r2SCAN run on Ca-La-Zn compound CaLa₂Zn₆ (No. 191) finished: ΔH_f = -0.3 eV atom⁻¹